When F(i) migration in Al3Sc (scandium trialuminide) in #221 is calculated with r2SCAN+rVV10 + harmonic transition-state theory on rescaled r2SCAN geometries and vibrations (remark: not checked against measurements), the base-10 logarithm of the diffusivity D (m²/s) at 100 °C is -14.5, the base-10 logarithm of the diffusivity D (m²/s) at 400 °C is -11.0, the base-10 logarithm of the diffusivity D (m²/s) at 800 °C is -9.4, the apparent activation energy of the diffusion coefficient at 400 °C is 0.58 eV and the log₁₀ of the diffusivity prefactor in m²/s at 400 °C is -6.7.

We ran GGA-PBEsol on the band of the bend of SiH bonded to three Si (4 modes per cell) at the reacting site before the step BH3(g) → BH2* + H* (at two bonded surface atoms (bare Si and bare Si)) on H/Si(110) (H-capped everywhere but the reacting site) (cell covering 1.3 square nanometres) (remark: not checked against measurements) and found that its out-of-plane IR intensity per cell is 1.5 km/mol.

When the divacancy (V(Ge)–V(Ge)) in diamond-cubic germanium (at the measured lattice, charge -1, spin 1/2, about Cs symmetry, nucleus: Ge with 3 Ge at 2.48 to 2.50 Å, 3.42 Å from the atom with the most spin) is calculated with HSE (remark: this charge is never the stable one; may be spin-contaminated), the net unpaired spin inside the atomic Voronoi polyhedron is 0.180 electrons, the s-projected spin magnetization within the atom's PAW sphere is 0.038 electrons, the p contribution to the site's PAW-sphere spin magnetisation is 0.068 electrons and the d-orbital spin population in the atom's PAW sphere is 0.002 electrons.

We ran B2GP-PLYP-D3(BJ)//ωB97X-D3(BJ) on electron-impact dissociative attachment of WOF4 gas forming WF4 and O⁻ (remark: not checked against measurements) and found that its reaction threshold energy from thermochemistry at 0 K is 5.96 eV.

When thermal ALD, film: NbSi2, starting surface: NbSi2(10-12), Si-terminated, pulse sequence: Nb(CH3)3Cl2, Si2Cl6, H2 (doses: 10 Pa for 2 s then 100 Pa for 10 s then 100 Pa for 10 s, with 5 s purges) is calculated with a mean-field microkinetic model on r2SCAN+rVV10//rev-vdW-DF2 (worse than guessing on published processes) (remark: this model missed its lab check; the model has no sink for the precursor's carbon, so any that stays limits growth; some by-products' volatility is assumed; saturation is unsure, as dense layers rebuild the surface; no growth of NbSi2, with solid C favoured; that may be false, as this functional puts deposition too far uphill), the net Nb deposition per ALD cycle at 100 °C is 0.00 atoms/nm² and the net Si deposition per ALD cycle at 100 °C is 0.00 atoms/nm².

We ran rev-vdW-DF2 on r2SCAN+rVV10 geometries on the reaction Si-H + NH3 → Si-NH2 + H2 of one molecule with one Si-H bond in a-SiC:H with 42 at.% H (modeled as Si40C44H60) (at one 1.48 Å bond picked as typical, with the attacked Si bonded to 1 H, 1 C and 2 Si, and the leaving H to 1 Si) (remark: not checked against measurements; the glass is a bond-switching model) and found that its energy of the pre-reaction complex relative to the gas-phase molecule and the bare glass is -0.13 eV.

When a S dopant on an O site (S(O)) in B1 magnesium oxide (ground-state structure at each charge state q) is calculated with r²SCAN (remark: not checked against measurements), the E(+/0) - E_VBM is 0.12 eV, the pressure coefficient of ε(+1/0) − EV is 2 meV/GPa and the pressure dependence of the (+1/0) level depth below EC, d(EC − ET)/dP is 59 meV/GPa.

We ran LAK on r2SCAN geometries on an H atom (of a hydroxyl; nearest O at 0.962 and 3.14 Å; its O has Ga at 1.98 Å (which has 4 O), In at 2.32 Å (5 O)) at interstitial H (charge -1; as a hydroxyl; nearest metals Ga at 2.6 Å, In at 2.9 Å, In at 3.0 Å, Ga at 3.8 Å and Zn at 3.8 Å) in amorphous InGaZnO4 with a low mass density of 4.75 g cm⁻³ (remark: such values missed their lab check, which had only other elements; a learned potential made the glass; metals trap two of the electrons, and in HSE06 such forms are almost never as stable as charge +1) and found that its C_Q (e²qQ/h) of ²H is 0.320 MHz and its EFG tensor asymmetry is 0.02.